Calculated properties

crystal; symmetry; case; theory; specific surface energy [J m⁻²]
Pt₂Ni; I4/mmm; (100)-oriented surface, 6.8 Å slab; DFT (PBEsol); 2.40